{"compound": "gaseous NbO2Br", "system": "name: bromodioxoniobium", "method": "ωB97X-D3(BJ)", "Hirshfeld charge on the Nb atom [e]": 1.02, "Hirshfeld charge on each O atom [e]": -0.40, "Hirshfeld charge on the Br atom [e]": -0.22}
{"compound": "reaction InHI2(g) → InI2(g) + H(g)", "method": "ωB97M-V//ωB97X-D3(BJ)", "remark": "not checked against measurements", "bond dissociation energy at 0 K [eV]": 2.73}
{"compound": "Ir(CH2CCH2)(CO)3* dissociation into Ir(CO)3* and CH2CCH2* on Ir(111)", "method": "r2SCAN+rVV10//rev-vdW-DF2", "remark": "the same calculation in rev-vdW-DF2 missed its lab check; a lower path, on which other bonds change too, may exist", "activation barrier from the adsorbed reactant [eV]": 0.96}
{"compound": "F-terminated β-Ga2O3(010) (11.6 F/nm²)", "system": "reaction Ga(HCOO)2* + F* + HCOOH(g) → Ga(HCOO)3* + HF(g) at a top Ga atom (originally bonded to 3 F and 2 O), cell area 1.37 nm²", "method": "HSE06-D3(BJ)//r2SCAN+rVV10", "remark": "not checked against measurements; a state may be metastable; the surface is metastable, as it has a lower form", "reaction energy of the ligand's uptake [eV]": 0.12}